First-principles data

When ordered Cd$_{0.5}$Zn$_{0.5}$S (P$\bar{4}$m2) ((110) biaxial strain, ε = +1%) is calculated with HSE06@PBE, the calculated direct band gap is 2.266 eV.
We ran SevenNet-l3i5 (machine-learned potential) on a nanosheet of TiSeTe and found that its mean in-plane stiffness (2D Young's modulus) is 35.81 N/m.
When NaMn2InSe4 (I-42m) is calculated with optB88-vdW, the hole effective mass m$_{h}$* harmonically averaged over directions is 1.614 mₑ and the maximum atom-resolved spin moment is 4.257 Bohr magnetons.
We ran LAK on Sr$_{2}$SnTiO$_{6}$ (P4/mmm) (remark: doubtful: it includes the strain energy of another functional's geometry) and found that its formation energy per atom is -3.01 eV per atom.
When ordered ZnSe$_{0.4}$Te$_{0.6}$ (R3m) is calculated with PBE, the calculated direct band gap is 0.505 eV.
When a nanosheet of ordered W$_{0.5}$Mo$_{0.5}$Se$_{2}$ (biaxial strain ε$_{∥}$ = +1%) is calculated with Stillinger-Weber (force field), the strain energy is 2.741 meV per atom and the average in-plane stress σ$_{2D}$ (+ tensile, − compressive) is 1.382 N/m.
We ran rev-vdW-DF2 on ordered Hf$_{0.8}$Zr$_{0.2}$Se$_{2}$ (P$\bar{3}$m1) ((0001) biaxial strain, ε = -0.8%) and found that its strain energy is 1.504 meV per atom and its avg. in-plane stress (+ = tension) is -1.118 GPa.
When Sc3YAl2N6 (C2/m) is calculated with PBEsol, the formation energy per atom is -1.63 eV per atom.
We ran PW91 on wurtzite SiC and found that its calculated direct band gap is 3.933 eV. As measured, SiC (3C, F-43m) has a smallest direct gap of 6.0 eV (298 K).
When RbNiCl$_{3}$ (P6$_{3}$/mmc) (uniaxially strained by -1% along [0001]) is calculated with PBEsol, the net spin moment is 0.40 μB/atom.
We ran PBEsol on LaAgO$_{3}$ (R$\bar{3}$c) (starting from the R3c structure) and found that its relative energy E$_{rel}$ (reference: R$\bar{3}$c structure) is 0.00 meV per atom.
When CaPbHf$_{2}$O$_{6}$ (P4mm) is calculated with PBEsol, the a is 4.064 angstrom, the unit-cell edge length c is 8.358 angstrom, the D$_{calc}$ is 8.425 g/cm³ and the ⟨d$_{NN}$⟩ is 2.112 angstrom.
When MgLi2P (Pnma) is calculated with PBEsol, the D$_{calc}$ is 1.736 g/cm³, the ⟨d$_{NN}$⟩ is 2.552 angstrom, the a is 6.949 angstrom, the lattice parameter b is 7.697 angstrom, the unit-cell edge length c is 4.948 angstrom and the average of the 11 shortest interatomic distances from the Li site is 2.850 angstrom.
When AgP$_{2}$VSe$_{6}$ (C2) is calculated with rSCAN (remark: doubtful: it includes the strain energy of another functional's geometry), the formation energy per atom is -0.37 eV per atom.
We ran PBEsol on Cu2 O8 S1 Se1 (Amm2) (under biaxial strain of -3% in the (001) plane, other dimensions fixed) and found that its net spin moment is 0.17 μB/atom.
We ran PBE0 on 2H-PbI2 (P-3m1) (+3% biaxial strain in the (0001) plane) and found that its calculated direct band gap is 3.504 eV. Measurements on unstrained PbI2 (P-3m1) find a band gap of 2.55 eV.
When NiCu$_{3}$Al$_{4}$ (Pmmm) (+3.6% [100] uniaxial strain, lateral dimensions fixed) is calculated with PBEsol, the ⟨d$_{NN}$⟩ is 2.539 angstrom, the shortest Al–neighbor distance in the first coordination shell is 2.504 angstrom and the longest Al bond length in the first coordination shell is 3.000 angstrom.
When a nanosheet of NbWS$_{2}$Te$_{2}$ (biaxial strain ε$_{∥}$ = -0.5%) is calculated with r²SCAN, the ⟨d$_{NN}$⟩ is 2.526 angstrom, the height difference Δz between the highest and lowest atoms is 3.373 angstrom, the shortest Nb–neighbor distance in the first coordination shell is 2.437 angstrom and the longest Nb bond length in the first coordination shell is 2.797 angstrom.
When BaEu$_{2}$Zr$_{2}$S$_{7}$ (I4/mmm) is calculated with PBE+U, the maximum atom-resolved spin moment is 6.730 Bohr magnetons.
When ScLuO3 (P3m1) is calculated with PBEsol (remark: without LO-TO splitting), the highest-frequency Γ mode without LO–TO splitting is 549 1/cm.
When TaNbCN (P3m1) is calculated with PET-OMAD-S (machine-learned potential), the formation energy per atom is -0.85 eV per atom.
When SrPbTi2O6 (P4/mmm) is calculated with PBE (remark: doubtful), the conduction-band effective mass is 0.65 mₑ.
We ran PBE on ordered PbZr$_{0.5}$Ti$_{0.5}$O$_{3}$ (I4mm) (remark: without LO-TO splitting) and found that its highest-frequency Γ mode without LO–TO splitting is 774 1/cm.
We ran r²SCAN on MnFe$_{2}$CoNi$_{8}$ (Pmm2) (uniaxially strained by +2.4% along [010]) and found that its net spin moment is 1.40 μB/atom.
When ZrWTaC₃ (P3m1, trigonal) is calculated with PBEsol, the D$_{calc}$ is 12.15 g/cm³, the ⟨d$_{NN}$⟩ is 2.216 angstrom, the a is 3.165 angstrom, the unit-cell edge length c is 7.750 angstrom and the average of the 6 shortest interatomic distances from the Zr site is 2.304 angstrom.
We ran WC on WAg (Pmma) and found that its electronic DOS in a window of about ±0.2 eV centered on the Fermi energy is 0.719 states/eV per atom and its Fermi-surface average of v$_{F}$ is 4.326 10⁵ m/s.
We ran PBE+D3 on a nanosheet of Bi$_{2}$S$_{3}$ (biaxial strain ε$_{∥}$ = +2.4%) and found that its valence band maximum below the vacuum level is 6.41 eV.
We ran HSE06@PBE on Cs$_{4}$Au$_{6}$S$_{5}$ (P31m) (at a pressure of 0.5 GPa) and found that its calculated direct band gap is 3.157 eV.
When trigonal Te ((11$\bar{2}$0) biaxial strain, ε = +1.5%) is calculated with PBE+D3(BJ), the strain energy is 3.752 meV per atom and the avg. in-plane stress (+ = tension) is 1.209 GPa.
We ran PBE+D3(BJ) on TiSn$_{2}$Se$_{6}$ (R$\bar{3}$) ((0001) biaxial strain, ε = -1%) and found that its electronic DOS in a window of about ±0.2 eV centered on the Fermi energy is 0.410 states/eV per atom, its strain energy is 1.343 meV per atom and its avg. in-plane stress (+ = tension) is -0.978 GPa.
When ZrWHf$_{2}$N$_{4}$ (P$\bar{3}$m1) is calculated with RPBE, the electronic DOS in a window of about ±0.2 eV centered on the Fermi energy is 0.444 states/eV per atom.
We ran PBEsol on CsScSeTe (Fmmm) (on the lattice of CsAlSeTe) and found that its hole effective mass m$_{h}$* harmonically averaged over directions is 1.490 mₑ.